{"compound": "IGZO", "space_group": "P2/m", "system": "substitutional Au impurity at the Ga site (Au_Ga), Ga and Zn ordered in rows, charge +1, spin 1/2, about Cs symmetry, nucleus: Zn with 4 O at 1.95 to 2.00 Å, 2.0 Å from the atom with the most spin, mean of 2 alike", "method": "DD-PBE0 on HSE06 geometries", "remark": "the sign means little, as η is near 1", "quadrupole coupling constant of ⁶⁷Zn [MHz]": 9.66}